Computed values

Q: What does HSE06 + spin-orbit coupling give for Ga substituting for Ge in plane 5 (site 3, 1 Ge and 3 Si neighbors) at the a-Ti₀.₅₀(Si,Ge)0.50/Si₀.₅Ge₀.₅ interface, sample 4?
A: The energy of segregation from the bulk is -0.478 eV and the change in electron Schottky barrier height is 0.774 eV.